Q: What does LAK give for Br substituting for Te (next to 1 Bi and 5 Sb) in a sheet of BiSb3Se4Te2 (1 in 4)?
A: The WF is 4.5 eV.

Q: What does HSE06 give for the RuNi4Al5(110) surface [P4/mmm] (6.2 Å film)?
A: The WF is 4.8 eV.

Task: estimate the HSE06 result for the YFeIrSi2(100) surface [I-4m2] (6.0 Å film).
Answer: WF 4.2 eV

Task: estimate the LDA result for a sheet of Cu2Te [Cmcm] (2 layers).
Answer: WF 4.6 eV